Calculated properties

1. HfVO$_{4}$ (P2/c, monoclinic), (010) slab, 5.1 Å thick: PBEsol+DMFT computed band-gap energy 0.62 eV
2. Fe$_{4}$Pt$_{4}$Ni$_{5}$ (P-1, triclinic), neutral platinum on the iron site ($\mathrm{Pt_{Fe}}$), 26-atom supercell, elemental reference states: HSE06 hybrid DFT (remark: doubtful: it includes the strain energy of another functional's geometry) formation energy E$_{f}$ 0.65 eV
3. Cr$_{2}$FeGaN (P4/mmm, tetragonal): r2SCAN meta-GGA length of lattice vector a 3.960 Å
4. Sc$_{5}$Ga$_{2}$Te (Fmmm, orthorhombic), aluminum substituting for gallium ($\mathrm{Al_{Ga}}$), 1 out of 8: HSE06 hybrid DFT substitution energy 0.54 eV
5. Cd$_{3}$Zn$_{2}$Se$_{2}$Te$_{3}$ (Imm2, orthorhombic): MS-B86bl (remark: doubtful: it includes the strain energy of another functional's geometry) formation energy -0.47 eV/atom
6. SrAl$_{2}$Te$_{4}$ (Cccm, orthorhombic), silicon substituting for aluminum ($\mathrm{Si_{Al}}$), 1 out of 8: r2SCAN meta-GGA length of lattice vector a 6.758 Å, b 11.87 Å, cell length c 11.87 Å, average distance from the impurity site to the 4 nearest atoms 2.651 Å, volume change per atom -0.148 %
7. Ti$_{3}$Mn$_{2}$ (P4/mmm, tetragonal), nickel substituting for manganese ($\mathrm{Ni_{Mn}}$) (site 1 of 2), 1 out of 16: GGA-PBEsol substitution energy -0.71 eV
8. Mg$_{2}$YSnN (P4/mmm, tetragonal), neutral yttrium vacancy ($\mathrm{V_{Y}}$), 30-atom supercell, elemental reference states: r2SCAN+SOC formation energy E$_{f}$ 4.70 eV
9. La$_{2}$Rh$_{2}$Au (P4/mbm, tetragonal), (100) slab, 7.4 Å thick: HSEsol+SOC electronic density of states near the Fermi level (within about 0.2 eV) 0.531 states/eV per atom
10. ZrCo3B2 (P6/mmm): r2SCAN meta-GGA electronic density of states near the Fermi level (within about 0.4 eV) 0.485 states/eV per atom
11. WMo$_{3}$S$_{7}$Te (Pm, monoclinic), neutral sulfur vacancy ($\mathrm{V_{S}}$) (site 7 of 7), 24-atom supercell, elemental reference states: SCAN+rVV10 (remark: doubtful: it includes the strain energy of another functional's geometry) formation energy E$_{f}$ 3.42 eV
12. KNaHg$_{2}$Br$_{6}$ (R-3, rhombohedral), (11-20) slab, 3.6 Å thick: HSE06 hybrid DFT computed smallest valence-to-conduction band gap at the same k-point 4.120 eV
13. ordered Ga$_{0.4}$Al$_{0.6}$N (C2/m, monoclinic), (010) slab, 8.2 Å thick: r2SCAN meta-GGA CBM depth below vacuum 2.32 eV
14. titanium trialuminide, (111) film, about 11 Å thick, with cobalt in place of the outermost aluminum: r2SCAN meta-GGA work function φ 4.11 eV
15. Ag3AuSe2 (I4132), Bi substituting for Se, 1 in 8: r2SCAN meta-GGA substitution energy 1.25 eV
16. HfZr5Si3 (Amm2): r2SCAN meta-GGA volumetric mass density 6.747 g cm⁻³, avg. NN distance r$_{NN}$ 2.772 Å, length of lattice vector a 3.775 Å, b 12.74 Å, cell length c 7.356 Å, average nearest-neighbor distance around Hf (CN = 11) 3.020 Å